{"formula": "tetragonal Ag₃RhMg₄", "sg": "P4/mmm, #123", "xc": "r²SCAN", "volume per atom [Å3/atom]": 17.1}